GeSiC2 (space group P-4m2) was studied in MACE-MPA-0+D3(BJ) (machine-learned potential), where its cell volume per atom equals 11.2 Å³/atom. Within BEEF-vdW, γ-indium monoselenide (space group R3m) (-3% biaxial strain in the (0001) plane) is found to have a cell volume per atom of 31.8 Å³/atom. NbMoRuNi (space group P-1) was studied in DFT-PBEsol, where its cell volume per atom equals 14.0 Å³/atom. CaSrN4 (space group C2) (+2% uniaxial strain along [010]) was studied in MACE-MPA-0 (machine-learned potential), where its cell volume per atom equals 15.4 Å³/atom.